Computed values

Formula  Case  Method  Remark  Ionization potential [eV]
Sb<sub>3</sub>GaSe<sub>4</sub>Te<sub>2</sub>  freestanding sheet  r2SCAN+D3(BJ)  doubtful  5.1